crystal	symmetry	case	functional	remark	result
C-type Sc₂O₃	-	Mo interstitial (Moᵢ)	r2SCAN	the spin is unsure; a lower state may be missing	m_loc(Mo), q = +5, PAW-sphere projection 0.74 μ_B; m_loc(Mo), q = +4, PAW-sphere projection 1.48 μ_B; m_loc(Mo), q = +3, PAW-sphere projection 2.22 μ_B; m_loc(Mo), q = +1, PAW-sphere projection 0.78 μ_B
B1 MgO	-	complex formed by a Mg vacancy and Na incorporated on the Mg sublattice (V_Mg–Na_Mg), charge +1, spin 2, about C2v symmetry, nucleus: O with 6 Mg at 2.06 to 2.14 Å, 5.83 Å from the atom with the most spin, mean of 2 alike	r²SCAN on HSE06 geometries	in a test radical the isotropic part was over 25% off the all-electron value	Fermi contact hyperfine coupling a_iso of ¹⁷O -1.09 MHz; axial component of the ¹⁷O hyperfine tensor, (A∥ − A_iso)/2 -1.78 MHz
free-standing GaS monolayer with As at the Ga site	-	-	HSE06	such sites, shapes and spins missed their lab check	total spin magnetisation (q = 0) 0.0 μ_B; minimum As–S distance for defect charge 0 2.28 angstrom; Bader partial charge on the As atom, cell charge 0 0.41 e; total spin magnetisation (q = -1) 1 μ_B; minimum As–S distance for defect charge -1 2.28 angstrom; Bader partial charge on the As atom, cell charge -1 0.11 e
clean Si(001) (2×1) with two atomic layers of Ge on top	-	reaction SiH4(g) → SiH3* + H* (dissociative adsorption) at the two atoms of one dimer (bare Ge and bare Ge), 2.36 nm² cell	rev-vdW-DF2//r²SCAN+rVV10	not checked against measurements	adsorption energy before reaction (negative if bound) -0.35 eV
HfZrO₄	Pc	complex formed by the H interstitial and Al incorporated on the Zr sublattice (Hᵢ–Al_Zr), net spin 1 μB at charge +1 and 0 μB at charge 0	r2SCAN	the same atoms are lower as another defect; one charge would lose its carrier to a band	generalised configuration coordinate offset ΔQ between the +1 and 0 charge states 3.22 amu^½ Å; largest atom displacement on changing charge state, +1/0 0.30 angstrom
Ta₅N₆	P6₃/mcm	Cd incorporated on the N sublattice (Cd_N)	r2SCAN	-	QTAIM atomic charge q(Cd) 0.58 e; atomic magnetic moment of cadmium 0 μ_B; Ω_rel 9.4 Å^3; shortest Cd-N interatomic distance 2.27 angstrom; shortest Cd-Ta interatomic distance 2.73 angstrom
clean (110) surface of molybdenum	-	Zn atom (in CH3Zn; bonded to C, and to 3 Mo of the surface) of reacted ZnMe2 (split into CH3Zn (on Mo) and CH3 (on Mo)), coverage 0.89 per nm²	r²SCAN on r²SCAN+rVV10 geometries	other products may be lower	Q_Bader of Zn (ground state) 0.25 e; Bader charge on core-ionised Zn, counting the hole's positive charge 0.40 e; increase in the adsorbate's Bader electron population with the core hole (an overestimate of the charge transfer) 0.88
TaN	P6̄m2	(101̄0) cleavage with S replacing N atoms at the fracture plane, WC-type structure, 2.95 S per nm² or 1 per 4 primitive cells of the plane, neutral cell, cut between atomic planes 1.70 Å apart, with N outermost on one side and Ta on the other, with S on the relaxed surface after cleaving	r2SCAN	r2SCAN probably overstates the clean faces' magnetism; the clean faces are a reconstruction, which may need heat to form	workfunction (of the face with S, on the side cut with N outermost) 4.7 eV